Simulation summary

MnFeCo2Ni4 (Pmm2) / vdW-DF-cx / magnetic moment 1.34 μB/atom